| compound | system | theory | remark | energy relative to the wurtzite phase [meV per formula unit] |
|---|---|---|---|---|
| NaCl-type AlN with hafnium substituting for 4.17% of the cations and carbon for 4.17% of the anions | zero stress, one Al46Hf2C2N46 special quasirandom structure (SQS) | DFT-PBEsol | the same calculation in r2SCAN+rVV10 missed its lab check | 207.2 |
| zb-AlN:La with La on 16.7% of cation sites | zero stress, one Al40La8N48 special quasirandom structure (SQS) | HSE06 on r²SCAN+rVV10 geometries | not checked against measurements | 62.4 |